Calculations on BN [Fmm2] (+2.4% uniaxial strain along [100], other dimensions held) with GFN1-xTB (tight binding) yield a lowest optical phonon frequency at Γ (imaginary shown as negative) of 646.6 1/cm. With PBE, we obtain for the Pt-Ni-Cu compound PtNiCu₂ [No. 8] (remark: doubtful: it includes the strain energy of another functional's geometry) a ΔH_f of -0.04 eV atom⁻¹. With r2SCAN, we obtain for tungsten molybdenum oxide (W₃MoO₁₂) [No. 123] (remark: doubtful) a m_e* of 0.25 m_e. Calculations on KInP2S7 [C2] (-2.25% biaxial strain in the (001) plane) with HSE06@PBE yield a calculated smallest direct gap of 2.992 eV. With LDA, we obtain for CNTiV [No. 160] (cell parameters taken from TiNbCN) an electronic density of states near the Fermi level (within about 0.2 eV) of 0.493 states/eV per atom and a ⟨v_F⟩ of 3.735 10⁵ m/s. Calculations on In7P4As3 [Cm] (-1.2% biaxial strain in the (001) plane) with PBEsol yield an average volume per atom of 26.0 Å3/atom. With r2SCAN, we obtain for barium lead hafnium oxide (BaPbHf₂O₆) [No. 123] (biaxial ε_∥ = -0.8%, (001) plane) a lattice parameter a of 5.828 Å, a cell parameter along the c axis of 4.174 Å, a ρ_calc of 9.341 g/cm3, a nearest-neighbor distance averaged over all atoms of 2.236 Å, a smallest first-neighbour distance of barium of 2.914 Å and a longest Ba bond length in the first coordination shell of 2.933 Å. With RPBE, we obtain for lithium silver iron telluride (LiAgFeTe₂) [No. 12] (pressure: 6 GPa) (remark: not the ground state) an electronic density of states near the Fermi level (within about 0.2 eV) of 0.755 states/eV per atom, a spin polarisation near the Fermi level of -60.07 % and a largest atomic spin magnetic moment of 2.656 Bohr magnetons. With MACE-MPA-0 (machine-learned potential), we obtain for rhodium lead selenide (Rh₃Pb₂Se₂) [No. 166] an average volume per atom of 20.6 Å3/atom. Calculations on magnesium zinc oxide (MgZn₃O₄) [No. 8] with rigid-ion Morse (force field) yield an average volume per atom of 11.7 Å3/atom. Calculations on strontium indium niobium oxide (Sr₂InNbO₆) [No. 123] with PBEsol yield a ΔH_f of -2.60 eV atom⁻¹. Experiment gives unstrained SiC (α, P63mc) an electron mass of 0.6 m_e (averaged effective mass). With WC, we obtain for 21R-SiC [R3m] (-0.8% biaxial strain in the (10-10) plane) a m_e* of 0.44 m_e. Calculations on the Ag-In compound AgIn [No. 221] with PBEsol yield an electronic density of states near the Fermi level (within about 0.2 eV) of 0.391 states/eV per atom, a ⟨v_F⟩ of 11.60 10⁵ m/s and a total energy with respect to the P4/mmm structure of 30.33 meV/atom. With r2SCAN, we obtain for AsGa₃O₁₂P₂ [No. 5] a smallest first-neighbour distance of oxygen of 1.532 Å and a longest O bond length in the first coordination shell of 1.834 Å. Calculations on B2 CoFe [No. 221] with PBE (remark: doubtful) yield a ⟨v_F⟩ of 3.893 10⁵ m/s. Calculations on scandium oxide (Sc₂O₃) [No. 148] (pressure: 4 GPa) with r²SCANh (remark: doubtful: it includes the strain energy of another functional's geometry) yield a H − H(R3̄c) of 77.88 meV/atom.